Computed values

compound	system	theory	lattice thermal conductivity κL [W m-1 K-1]	lattice thermal conductivity κ_pure of isotopically pure material [W m-1 K-1]	lattice thermal conductivity κL for 100 nm grains [W m-1 K-1]	thermal diffusivity α (lattice only) [mm²/s]	CV [MJ/(m³ K)]	heat-capacity-weighted relative anharmonic linewidth (% of phonon frequency)
alpha-TaO(PO4)	at a temperature of 300 K	r²SCAN	11	11	7.5	4.9	2.29	1.3